First-principles data

r2SCAN meta-GGA predicts that TaNiGe₂ (#123) has an average volume per atom of 14.5 Å³/atom.
r2SCAN meta-GGA predicts that InGaP₂ (#65) (at 3 gigapascals) has an average volume per atom of 23.2 Å³/atom.
HSE06 hybrid DFT predicts that Si2CGe (Fmm2) (-1.6% uniaxial strain along [001]) has an average volume per atom of 16.2 Å³/atom.
HISS gives Zr₄AlAsN₂ (#187) an average volume per atom of 15.9 Å³/atom.
r2SCAN meta-GGA predicts that Ga₃Al₂P₂Sb₃ (#160) has an average volume per atom of 25.3 Å³/atom.
r2SCAN meta-GGA gives GeSi₃ (#160) an average volume per atom of 20.7 Å³/atom.
r2SCAN meta-GGA gives In₂Ga₄As₃Sb₃ (#156) an average volume per atom of 27.7 Å³/atom.
DFT (PBEsol) gives Hg₂Zn₃SSe₄ (#160) (+2.4% (112̄0) biaxial strain) an average volume per atom of 24.8 Å³/atom.